r2SCAN meta-GGA run on rhombohedral La₄Zr₂SiO₁₂ [#148] (remark: doubtful: the cell and its end members may not have kept one structure) finished: energy of mixing ΔE_mix (reference states: La₄Zr₃O₁₂ and La₄Si₃O₁₂, both in space group R3̄) = 18.36 meV/atom